Calculated properties

Compound; Case; Functional; Remark; Result
amorphous HfO2 with 6.7 OH groups/nm²; C atom (bonded to 2 C and N) of intact adsorbed aniline, surface coverage 0.84 nm⁻²; r2SCAN+rVV10; one small patch, and a learned potential made the glass; "lower end of the C–C bond-length range 1.39 angstrom; upper end of the C–C bond-length range 1.40 angstrom; carbon–nitrogen bond length 1.42 angstrom; vertical position with respect to the top non-H surface atom prior to adsorption -0.5 angstrom"
amorphous SiO2 after drying, with 1.4 free OH/nm² and exposed, strained Si centers; C atom (bonded to 4 C) of intact adsorbed tBuCOOH, surface coverage 0.69 nm⁻²; r2SCAN+rVV10; "one small patch, and a learned potential made the glass; the surface is metastable, as it has a lower form; at best metastable, as a reacted form is lower"; "lower end of the C–C bond-length range 1.50 angstrom; upper end of the C–C bond-length range 1.55 angstrom; vertical position with respect to the top non-H surface atom prior to adsorption 1.7 angstrom"